Calculated properties

TlMgGaF6 (Imma, no. 74)
functional: DFT-r2SCAN
closest Ga–F contact distance: 1.87 Å
closest Mg–F contact distance: 1.95 Å
closest Tl–F contact distance: 2.66 Å

MnAlF5 (Immm, no. 71)
functional: r2SCAN+U
magnitude of e²qQ/h at the Al site: 3.88 MHz
position of the highest-frequency peak in the aluminum NQR spectrum: 1.10 MHz

C18H15F4IrNO (P-1)
functional: r2SCAN+rVV10
atomic volume: 9.7 Å³ per atom

VGaAsO (P4/nmm, no. 129)
functional: DFT-r2SCAN
d ln M/d ln V: 0.44
modulus of hydrostatic compression: 64.2 GPa

In3Ga2F9 (R-3c, no. 167)
functional: DFT-r2SCAN
electron band mass: 0.54 m_e

ScHfFe2 (Fm-3m)
functional: DFT-r2SCAN
atomic volume: 15.9 Å³ per atom

Ca3MnO4 (C2/m, no. 12)
functional: r2SCAN+U
bulk-to-shear modulus ratio: 1.68
longitudinal wave speed cL: 7.67 km s⁻¹
transverse elastic wave velocity vt: 4.42 km s⁻¹
average elastic wave velocity vm: 4.91 km s⁻¹
TD: 621 K
κph,min: 1.7 W m-1 K-1

AcPuN2I (P21/m, no. 11)
functional: r2SCAN+rVV10 shifted to the HSE06 gap
refractive index extrapolated to infinite wavelength: 2.50
high-frequency dielectric constant ε∞: 6.27
n(589 nm): 2.66
Δn (long-wavelength limit): 0.304
birefringence at 589 nm: 0.473
direct absorption onset at α = 1 μm⁻¹: 1.88 eV